Simulation summary

Within r2SCAN, VCrC (space group P3m1) is found to have a maximum sphere-projected spin moment of 0.74 μB.
cubic WCo<sub>7</sub> intermetallic (space group No. 225) was studied in r2SCAN, where its net spin moment equals 1.1 μB per atom.
monoclinic Fe<sub>5</sub>Sn intermetallic (space group No. 12) was studied in r2SCAN, where its C44 equals 109 GPa, its C55 equals 94.5 GPa, its C66 equals 45.6 GPa, its C15 equals 18.6 GPa, its C25 equals 25.1 GPa and its C35 equals -40.0 GPa.
orthorhombic thallium gold sulfide (TlAuS) (space group No. 51) was studied in r²SCAN+rVV10, where its Tl 6s electron count per atom (filled states) equals 1.9, its centre of gravity of the occupied Tl 6s states with respect to the top of the valence band equals -4.98 eV, its Tl 6p electron count per atom (filled states) equals 1.1, its Au 5d electron count per atom (filled states) equals 9.5, its centre of gravity of the occupied Au 5d states with respect to the top of the valence band equals -4.08 eV and its S 3p electron count per atom (filled states) equals 4.6.
Within r2SCAN, orthorhombic HgSO<sub>4</sub> (space group No. 31) is found to have an electron effective mass m* of 0.39 m0.
monoclinic thallium bismuth bromide (Tl<sub>3</sub>BiBr<sub>6</sub>) (space group No. 14) was studied in r²SCAN+rVV10, where its atomic volume equals 35 Å^3/atom.
tetragonal BaPd<sub>2</sub>InSn intermetallic (space group No. 129) was studied in r2SCAN, where its ρλ figure of merit along the worst transport axis equals 27.3 ×10⁻¹⁶ Ω m².
Within r2SCAN, Sn-119 Mossbauer data on orthorhombic Ce<sub>3</sub>Ni<sub>2</sub>Sn<sub>7</sub> intermetallic (space group No. 65) is found to have a site-averaged isomer shift δ<sub>IS</sub> (CaSnO<sub>3</sub> or SnO<sub>2</sub> reference) of 2.03 mm/s.
Ba2MnInS5 (space group Cmc21) was studied in r²SCAN+rVV10, where its slope of E<sub>g</sub> versus pressure equals 32.2 meV/GPa, its calculated V(dE_g/dV) equals -1.44 eV, its calculated a<sub>V</sub> (lowest direct gap) equals -1.23 eV, its d(log moment)/d(log volume) equals 0.16 and its K equals 44.8 GPa.
monoclinic potassium silver zinc chloride (KAgZn<sub>2</sub>Cl<sub>6</sub>) (space group No. 15) was studied in r²SCAN+rVV10, where its atomic volume equals 26 Å^3/atom.
Within r2SCAN, tetragonal Cu<sub>3</sub>Ba<sub>2</sub>O<sub>2</sub>Se<sub>2</sub> (space group No. 139) is found to have a N(E<sub>F</sub>) of 0.24 per eV per atom.
monoclinic Ti<sub>2</sub>MoAl<sub>2</sub> intermetallic (space group No. 12) was studied in r2SCAN, where its Ti 3d electron count per atom (filled states) equals 2.9, its centre of gravity of the occupied Ti 3d states with respect to the Fermi energy equals -1.67 eV, its Mo 4d electron count per atom (filled states) equals 5.5, its centre of gravity of the occupied Mo 4d states with respect to the Fermi energy equals -2.22 eV, its Al 3p electron count per atom (filled states) equals 2.4 and its centre of gravity of the occupied Al 3p states with respect to the Fermi energy equals -3.47 eV.